| formula | symmetry | case | method | remark | result |
|---|---|---|---|---|---|
| Sc-Co-Al compound Sc3CoAl5 | Amm2 | - | r²SCAN | - | density of states within about 0.4 eV of the Fermi level 0.490 states/eV per atom |
| nickel zinc phosphide (Ni5ZnP) | P4/mmm | tellurium substituting for phosphorus (Te_P), site fraction 1/4 | r2SCAN+SOC | - | density of states within about 0.4 eV of the Fermi level 0.860 states/eV per atom |
| Ni2TeSe3 | - | neutral tellurium-site vacancy (V_Te) in a sheet, 36-atom supercell | r2SCAN+rVV10 | - | density of states within about 0.4 eV of the Fermi level 0.367 states/eV per atom |
| scandium titanium tantalum nitride (Sc3Ti2TaN6) | C2/m | neutral antisite scandium on the titanium sublattice (Sc_Ti), 36-atom supercell | GGA-PBEsol | - | density of states within about 0.4 eV of the Fermi level 0.293 states/eV per atom |
| strontium palladium zinc germanide (SrPdZnGe2) | I-4m2 | neutral strontium self-interstitial (Sr_i), 25-atom supercell | GGA-PBEsol | - | density of states within about 0.4 eV of the Fermi level 0.300 states/eV per atom |
| Hf2ZrSe2Te4 | P3m1 | neutral antisite selenium on the zirconium sublattice (Se_Zr), 36-atom supercell | r²SCAN | - | density of states within about 0.4 eV of the Fermi level 0.168 states/eV per atom |
| La3Pd2Ge2 | Immm | - | SG4 | - | density of states within about 0.4 eV of the Fermi level 0.843 states/eV per atom |
| Ca2Zn4In3Ga | P-4m2 | neutral Ca-on-In antisite (5-fold site), 30-atom cell | r²SCAN | - | density of states within about 0.4 eV of the Fermi level 0.329 states/eV per atom |
| B2 nickel monoaluminide | Pm-3m | molybdenum substituting for nickel (Mo_Ni), site fraction 1/16 | LDA | - | density of states within about 0.4 eV of the Fermi level 0.469 states/eV per atom |
| barium nickel oxide (Ba2NiO4) | I4/mmm | - | r²SCAN | - | density of states within about 0.4 eV of the Fermi level 0.925 states/eV per atom |
| molybdenum chromium carbide (MoCrC2) | P-3m1 | vanadium substituting for chromium (site 1 of 2), site fraction 1/8 | r2SCAN+rVV10 | - | density of states within about 0.4 eV of the Fermi level 0.494 states/eV per atom |
| HfZrCSb | P63mc | neutral hafnium-site vacancy (V_Hf), 32-atom supercell | v2-sregTM | - | density of states within about 0.4 eV of the Fermi level 0.465 states/eV per atom |
| Mo2Se3Te | Pm | - | HSE06+D3(BJ) | - | density of states within about 0.4 eV of the Fermi level 0.157 states/eV per atom |
| 1T-vanadium disulfide | - | antimony substituting for sulfur (Sb_S), site fraction 1/18 | rVV10 | - | density of states within about 0.4 eV of the Fermi level 0.632 states/eV per atom; spin polarisation near the Fermi level 1.81 %; largest spin moment on one atom 0.898 μB |
| Cu-In-Sn-Bi compound Cu4In2SnBi | Pmm2 | - | SG4 | - | density of states within about 0.4 eV of the Fermi level 0.315 states/eV per atom; energy of mixing from Cu4Sn3Bi and Cu4In3Bi in the Pmm2 structure -15.56 meV/atom |
| Ti-Nb-Ru-Al compound Ti3Nb2Ru6Al | Pmm2 | - | GGA-PBEsol | doubtful: the average over energy may be far from the value at the Fermi level itself, and can even change the other way | density of states within about 0.4 eV of the Fermi level 0.501 states/eV per atom |